First-principles data

Lu<sub>6</sub>N<sub>20</sub>Zr<sub>13</sub> (R-3m) by r2SCAN → E<sub>surf</sub> for the lowest-energy termination of the most easily formed face 0.46 J m⁻², WF of the most easily formed facet in its most stable termination 7.17 eV
HgTa2S4 (P2/c) by r2SCAN+rVV10 → density ρ 7.95 g/cm^3, energy relative to competing phases 2 meV per atom, cohesive energy of the solid 5.29 eV atom⁻¹, DOS at the Fermi level 0.63 per eV per atom
FrDySe2 (R-3m) by r2SCAN+rVV10 → heat of formation -2.00 eV atom⁻¹
4H-Au (P63/mmc) by r2SCAN+rVV10 → heat of formation 0.00 eV atom⁻¹
HfO<sub>7</sub>V<sub>2</sub> (Pa-3) by HSE06 → calculated lowest direct bandgap 4.17 eV
Cu<sub>2</sub>ZnZr(110) surface (Fm-3m) by r2SCAN → surface formation energy 1.82 J m⁻²
Ba<sub>4</sub>Bi<sub>2</sub>Se (I-42d) by HSE06 → calculated lowest direct bandgap 1.32 eV, calculated band-gap energy (incl. SOC) 0.84 eV
As<sub>2</sub>O<sub>6</sub>Pb (P-31m) by HSE06 → magnetization M 0.00 μB per atom